Calculated properties

compound & space group & system & functional & result \\
\hline
1T-TaS$_{2}$ & P$\bar{3}$m1, trigonal & - & r2SCAN+rVV10 & electronic density of states near the Fermi level (within about 0.2 eV) 0.504 states/eV per atom; average v$_{F}$ 5.272 10⁵ m/s \\
2H-SnS2 & P-3m1 & +3.6% shear strain between [1-100] and [0001] & vdW-DF-cx & E(ε) − E(0) 1.235 meV per atom; shear stress component 0.460 GPa \\